DFT results

CdZn₅SSe₅ (space group Cm)
functional: HSE06
theoretical minimum direct band gap: 2.389 eV

Ge₂SSe₃ (space group Cm), -1.2% equibiaxial strain in (001)
functional: HSE06+D3(BJ)
theoretical minimum direct band gap: 2.166 eV
strain-induced change in total energy: 1.706 meV atom⁻¹
average in-plane normal stress (+ tensile, − compressive): -0.869 GPa

PbBi₂TiO₆ (space group R3)
functional: B3PW91
theoretical minimum direct band gap: 3.980 eV

SrC₂ (space group P4₂/mnm)
functional: LDA
theoretical minimum direct band gap: 2.377 eV

Ca4As2HBr (space group R-3m)
functional: MGGAC
theoretical minimum direct band gap: 2.367 eV

LaInO₃ (space group P6₃/mmc), -2.4% equibiaxial strain in (0001)
functional: WC
theoretical minimum direct band gap: 2.377 eV

NaLuO₂ (space group P6₃/mmc), +2% uniaxial strain parallel to [11̄00]
functional: HLE17
theoretical minimum direct band gap: 5.446 eV

Sr2TeCl2 (space group P-3m1)
functional: WC
theoretical minimum direct band gap: 3.299 eV